* RbZn5 [P6/mmm]: PBEsol ρλ along the c-axis 6.628 10⁻¹⁶ Ω m²
* TiZrSr2O6 [No. 12], +1.6% (001) biaxial strain, out-of-plane dimension fixed: r2SCAN+D3(BJ)-ATM computed direct gap Eg,dir 3.024 eV
* PdCo2FeN [No. 123], +3.38% [110]/[001] shear strain: LDA density of electronic states g(E) within roughly 0.2 eV on either side of the Fermi level 1.073 states/eV per atom, spin polarization near EF -53.19 %, highest spin moment of any atom 2.540 Bohr magnetons
* BiYO4 [No. 15]: PBEsol frequency of the lowest Γ-point optical mode (negative values denote imaginary frequencies) 99.28 cm⁻¹
* NbAlMg4O8 [No. 216]: PET-MAD-S 1.6 (machine-learned potential) Voigt–Reuss–Hill shear modulus 84.03 GPa, E_VRH 214.0 GPa, C11 244.8 GPa, C12 113.5 GPa, C44 99.11 GPa, νH 0.273
* H2As2ZrO6 [No. 164]: r2SCAN+D3(BJ) maximum zone-centre phonon frequency ω_max of the modelled cell 2303 cm⁻¹
* PbBaGe2O6 [No. 225]: PBEsol Voigt–Reuss–Hill shear modulus 114.5 GPa, E_VRH 280.4 GPa, C11 274.0 GPa, C12 117.3 GPa, C44 147.7 GPa, νH 0.224
* TaNb3Cr8 [P-4m2]: r2SCAN calculated density 8.820 g/cm^3, ⟨dNN⟩ 2.578 Å, a 4.882 Å, unit-cell edge length c 6.918 Å, average distance d_avg from Ta to the 16 nearest atoms 2.893 Å, average distance d_avg from Nb to the 16 nearest atoms 2.897 Å
* CuSc3O6 [No. 2], (010) biaxial strain, ε = +3%: DD-r2SCANH computed direct gap Eg,dir 2.456 eV
* Ta6TiVCo4 [Amm2]: PET-OMat-S (machine-learned potential) aggregate shear-wave velocity VS 2.147 km s⁻¹, ΘD (elastic) 291.4 K
* Ni3PtSi2 [No. 99]: r2SCAN ρ(300 K) 16.0 micro-ohm cm
* Zr2As [No. 139], under an applied pressure of 16 GPa: SOGGA11 density of electronic states g(E) within roughly 0.2 eV on either side of the Fermi level 0.508 states/eV per atom
* InNb5 [No. 189]: optB86b-vdW formation energy 0.22 eV per atom
* BaSiP2O8 [C2/m], at 6 GPa: r2SCAN frequency of the lowest Γ-point optical mode (negative values denote imaginary frequencies) 96.18 cm⁻¹, mean high-frequency relative permittivity 2.810, directionally averaged long-wavelength refractive index 1.676
* TiMo2Ru3 [P4/mmm], on the lattice of TiTa2Ru3: MS-PBEl density of electronic states g(E) within roughly 0.2 eV on either side of the Fermi level 1.151 states/eV per atom
* Sn3YSb4 [No. 221]: PET-OMAD-S (machine-learned potential) (remark: doubtful: the cell and its end members may not have kept one structure) mixing energy relative to SnSb and YSb in the Fm-3m structure 84.39 meV atom⁻¹